Calculated properties

crystal	space group	method	energy of formation [eV per atom]
HfZrSeS5	Pm, #6	r2SCAN meta-GGA	-1.37
Li2CdGeS4	Pmn21	HSE06 hybrid DFT	-0.97
Bi3Ir3O11	Pn-3, #201	r2SCAN meta-GGA	-1.10
ThNiGe2	Cmcm, #63	r2SCAN meta-GGA	-0.76
Mg2PtSn	P63/mmc	r2SCAN meta-GGA	-0.60
C54 TiGe2	Fddd	DFT (PBEsol)	-0.52
Mg2ZrO4	C2/m	r2SCAN meta-GGA	-3.23
Ta2Se	P-3m1, #164	optB86b-vdW	-0.17
LaSbOSe2	P4/nmm, #129	optB86b-vdW	-1.76
Li2CdSi	P63/mmc, #194	r2SCAN meta-GGA	-0.25
BaTiN2	Cmce, #64	r2SCAN meta-GGA	-1.51
Mg11Zn24GeO36	Fmm2, #42	r2SCANh	-1.99